{"formula": "RhPoBr", "sg": "C2/m", "xc": "BEEF-vdW", "remark": "without LO-TO splitting", "highest zone-center phonon frequency [cm⁻¹]": 200}
{"formula": "Sb6Se4Te5", "sg": "C2/m, no. 12", "xc": "MACE-MPA-0+D3(BJ) (machine-learned potential)", "remark": "without LO-TO splitting", "highest zone-center phonon frequency [cm⁻¹]": 185}
{"formula": "Fe2CoAl", "sg": "F-43m", "xc": "DFT-PBEsol", "remark": "without LO-TO splitting", "highest zone-center phonon frequency [cm⁻¹]": 367}
{"formula": "PtCuAl3", "sg": "P3m1, no. 156", "xc": "DFT-PBEsol", "remark": "without LO-TO splitting", "highest zone-center phonon frequency [cm⁻¹]": 375}
{"formula": "KHfO3", "sg": "C2/c, no. 15", "xc": "SevenNet-l3i5 (machine-learned potential)", "remark": "without LO-TO splitting", "highest zone-center phonon frequency [cm⁻¹]": 897}
{"formula": "SnTaNbO6", "sg": "Cm, no. 8", "xc": "DFT-PBEsol", "remark": "without LO-TO splitting", "highest zone-center phonon frequency [cm⁻¹]": 806}
{"formula": "ordered Ba1.5Ca0.5Mg", "sg": "P4/mmm, no. 123", "xc": "DFT-PBEsol", "remark": "without LO-TO splitting", "highest zone-center phonon frequency [cm⁻¹]": 158}
{"formula": "Ti4CoSn", "sg": "P4/mcc, no. 124", "xc": "DFT-PBEsol", "remark": "without LO-TO splitting", "highest zone-center phonon frequency [cm⁻¹]": 315}
{"formula": "Zr3Fe2Rh", "sg": "P4/mmm, no. 123", "xc": "SevenNet-l3i5 (machine-learned potential)", "remark": "without LO-TO splitting", "highest zone-center phonon frequency [cm⁻¹]": 218}
{"formula": "Sc2CrH6", "sg": "Fm-3m, no. 225", "xc": "PET-OMat-S+D3(BJ) (machine-learned potential)", "remark": "without LO-TO splitting", "highest zone-center phonon frequency [cm⁻¹]": 1773}
{"formula": "NiAgCu2", "sg": "R3m, no. 160", "xc": "EAM (force field)", "remark": "without LO-TO splitting", "highest zone-center phonon frequency [cm⁻¹]": 274}
{"formula": "V3Mo", "sg": "Immm, no. 71", "xc": "DFT-PBEsol", "remark": "without LO-TO splitting", "highest zone-center phonon frequency [cm⁻¹]": 294}